Computed values

Compound, Space group, Functional, Reflectance (450 nm) [%], Reflectance (550 nm) [%], Reflectance (633 nm) [%], Reflectance (650 nm) [%]
tetragonal Sn₂Ir₂La, P4/nmm, r²SCAN, 45, 48, 49, 49